Calculated properties

Task: estimate the HSE06 result for UIBrF (No. 160).
Answer: calculated band gap energy E_g of the free-standing monolayer 2.26 eV